First-principles data

compound  case  theory  remark  result
InAlP2 (P-4m2) doped with tin to 6.8×10²⁰ cm⁻³ (6.25% of the aluminum sites)  non-SOC calculation, ordered alloy host at its undoped r2SCAN lattice constants, periodic neutral impurity array  TASK on r²SCAN geometries  not checked against measurements  calculated mean energy of the majority-spin in-gap impurity band above the valence band maximum 2.07 eV; calculated energy of the in-gap impurity band bottom in the majority-spin channel with respect to the valence band edge 1.94 eV; calculated upper limit of the majority-spin band of impurity gap states above the valence-band maximum (VBM) 2.15 eV; proportion of majority-spin in-gap impurity band states occupied by electrons 100 %; Sn site-projected character of the majority-spin impurity band (IB) within the bandgap 29 %; contribution of the atoms neighboring Sn to the majority-spin in-gap impurity band 50 %
AlN:Si (P6₃mc) with [Si] = 6.7×10²⁰ cm⁻³ (1.39% of Al sites)  neutral dopants in periodic images, cell of undoped host at r2SCAN, Cs, no SOC  TASK on r²SCAN geometries  not checked against measurements; another form is close in energy, and other methods may prefer it  calculated mean energy of the majority-spin in-gap impurity band above the valence band maximum 4.59 eV; calculated energy of the in-gap impurity band bottom in the majority-spin channel with respect to the valence band edge 4.52 eV; calculated upper limit of the majority-spin band of impurity gap states above the valence-band maximum (VBM) 4.62 eV; proportion of majority-spin in-gap impurity band states occupied by electrons 100 %; Si site-projected character of the majority-spin impurity band (IB) within the bandgap 20 %; contribution of the atoms neighboring Si to the majority-spin in-gap impurity band 32 %